Simulation summary

According to r²SCAN, Gd6WO12 (R-3, No. 148) has an elongation of the Wulff shape of 1, a flatness of the equilibrium crystal shape of 1.107, a percentage area of the main crystallographic form in the equilibrium habit of 66 %, a Wulff-averaged surface energy of 0.93 J/m², an energy of formation of a 5 nm nanocrystal of -3.402 eV/atom and a sphericity of the Wulff shape of 0.86.

According to r²SCAN, CrGeO2 (R-3m, No. 166) has a ΔEf of -1.71 eV/atom.